{"compound": "amorphous SiO2 with 4.1 OH per nm²", "system": "reaction O-[C5H15N2Si]* + HfCl4 → O-HfCl3* + [C5H15N2Si]Cl at a full inhibitor layer of tris(dimethylamino)(methyl)silane (bound by SiMe(NMe2)3 + H* → SiC5H15N2* + C2H7N; 1.4 per nm²), less one molecule per cell,, 1.45 nm² cell", "method": "rev-vdW-DF2//r2SCAN+rVV10", "remark": "not checked against measurements; one patch of a glass that a learned potential made; the slab has a lower form", "transition-state energy relative to the separated reactants [eV]": 0.55, "activation barrier relative to the adsorbed state [eV]": 1.74, "reaction energy to the adsorbed products, relative to the separated reactants [eV]": -0.33, "ΔE_rxn (separated reactants → separated products) [eV]": 0.53}
{"compound": "a-Si₃N₄ surface bearing 4.3 NH₂ groups and 4.3 NH groups per nm²", "system": "reaction [C5H7O2]* + Ru(C6H6)(chd) → [C5H7O2]Ru(C6H6)* + chd (Ru(C6H6)(chd) = (benzene)(1,3-cyclohexadiene)ruthenium) at a full inhibitor layer of acetylacetone (enol) (bound by Hacac + NH2* → C5H7O2* + NH3; 3.4 per nm²), 1.16 nm² surface unit cell", "method": "r2SCAN+rVV10", "remark": "not checked against measurements; from a constrained structure, not a true saddle; its edge-sharing tetrahedra may be unusually reactive; one patch of a glass that a learned potential made; the products lie above the transition state; the slab has a lower form", "transition-state energy relative to the separated reactants [eV]": 2.19}
{"compound": "clean Ru(0001)", "system": "reaction Ta(NMe2)5 → C10H29N5Ta* + H* (by C-H scission; Ta(NMe2)5 = pentakis(dimethylamido)tantalum) at a full inhibitor layer of butanethiol (bound by BuSH → C4H9S* + ½ H2; 5.7 per nm²), 1.57 nm² surface unit cell", "method": "r2SCAN+rVV10", "remark": "not checked against measurements; a surface atom is drawn up, over an unknown barrier; from a constrained structure, not a true saddle", "transition-state energy relative to the separated reactants [eV]": 5.81, "activation barrier relative to the adsorbed state [eV]": 6.50, "E_TS(inhibited) − E_TS(uninhibited), each at its best site [eV]": 7.95}
{"compound": "amorphous SiO₂ network averaging 1/6 OH group per Si atom (model stoichiometry Si₃₆O₇₅H₆)", "system": "reaction Si-O + H2O → Si-OH + H-O of one molecule with one Si-O bond, scissile bond of 1.62 Å chosen to give a low-energy product, attacked Si center 4-fold coordinated by O, departing O 2-fold by Si with a bond angle of 152°", "method": "rev-vdW-DF2 on r2SCAN+rVV10 geometries", "remark": "barely checked against measurements; the glass is a bond-switching model; probably about 0.2 eV too low, to judge by coupled cluster on molecules", "transition-state energy relative to the gas-phase molecule and pristine glass [eV]": 0.74, "energy barrier relative to the most stable pre-reaction complex at the bond [eV]": 1.48}
{"compound": "clean W(110)", "system": "reaction Hf(NMe2)4 → Hf(NMe2)3* + NMe2* (Hf(NMe2)4 = tetrakis(dimethylamido)hafnium) at a full inhibitor layer of methanethiol (bound by MeSH → CH3S* + ½ H2; 8.1 per nm²), 1.48 nm² surface unit cell", "method": "rev-vdW-DF2//r2SCAN+rVV10", "remark": "not checked against measurements; from a constrained structure, not a true saddle", "transition-state energy relative to the separated reactants [eV]": 4.76, "activation barrier relative to the adsorbed state [eV]": 5.40, "E_TS(inhibited) − E_TS(uninhibited), each at its best site [eV]": 7.76}
{"compound": "amorphous HfO₂ with 6.7 OH/nm²", "system": "reaction O-H* + HfI4 → O-HfI3* + HI at a full inhibitor layer of butanethiol (bound by BuSH + OH* → C4H9S* + H2O; 3.3 per nm²), 1.19 nm² surface unit cell", "method": "ωB97M-V//r2SCAN+rVV10", "remark": "not checked against measurements; one patch of a glass that a learned potential made", "transition-state energy relative to the separated reactants [eV]": -0.03, "activation barrier relative to the adsorbed state [eV]": 1.53, "E_TS(inhibited) − E_TS(uninhibited), each at its best site [eV]": 2.23, "reaction energy to the adsorbed products, relative to the separated reactants [eV]": -0.20, "ΔE_rxn (separated reactants → separated products) [eV]": 0.02}
{"compound": "clean Mo(110)", "system": "reaction MoO2Cl2 → MoOCl2* + O* at a full inhibitor layer of butylamine (bound by BuNH2 → C4H10N* + ½ H2; 5.9 per nm²), less one molecule per cell,, 1.54 nm² surface unit cell", "method": "rev-vdW-DF2//r2SCAN+rVV10", "remark": "not checked against measurements; the top may be a constrained point on the way into the layer", "transition-state energy relative to the separated reactants [eV]": -0.51, "E_TS(inhibited) − E_TS(uninhibited), each at its best site [eV]": 4.13}